Simulation summary

Calculations on Pb3SnS4 (Pmma) with HSE06 yield a calculated E_gap of 0.70 eV.